Formula  Symmetry  System  Theory  Remark  Polycrystalline transverse sound velocity [km s⁻¹]  Elastic Debye temperature θD [K]  experiment
CdCaSSe  Pmm2, #25  -  PBE  -  1.541  166.1  -
Al₃PAs₂  P3m1, #156  -  revPBE+D3(BJ)  -  3.645  435.2  -
Sn₂BiKO₆  C2/m, #12  -  PBE  -  2.456  309.2  -
InNaS₂  Pna2₁, #33  -  PBEsol  -  1.753  196.8  -
Hg2SSe  Cc  -  Stillinger-Weber (force field)  -  1.631  182.7  -
GaInAg₂Te₄  Aem2, #39  -  SevenNet-l3i5 (machine-learned potential)  -  1.381  143.5  -
Sc2AlN3  Imm2  -  PBEsol  -  3.955  564.2  -
ordered In₀.₇₅Al₀.₂₅Sb  Pmm2, #25  -  r²SCAN+D3(BJ)  -  2.169  224.4  -
Hg₅MgSe₃Te₃  P3m1, #156  lattice fixed to that of MgCd₅Se₃Te₃  PBEsol  doubtful: the k-mesh, or the interpolation on it, may be too coarse  1.197  128.6  -
SiPb  F4̄3m, #216  -  PBEsol  -  2.018  215.7  -
beta-Y2Si2O7  C2/m  -  r²SCAN+rVV10  -  3.901  554.0  -
NbTi  Pm3̄m, #221  -  PBE  -  1.115  146.2  Ti0.5Nb0.5 (alloy, Im-3m): Debye temperature = 236 K (calorimetric, read from smoothed curve through measured data, low-temperature specific heat)
HfVCN  P4/mmm, #123  -  PBE  -  4.201  627.0  -
CoRu  P63/mmc  -  BLYP  -  3.226  455.3  -
ordered Si₀.₅Ge₀.₅  P6₃/mmc, #194  -  PBEsol  -  2.459  315.0  -
rhombohedral TiBaO₃  -  -  PBE  -  2.679  374.3  TiBaO3 (P4mm): transverse speed of sound = 3.16 km/s (ceramic, poled, 90° cut to poling axis)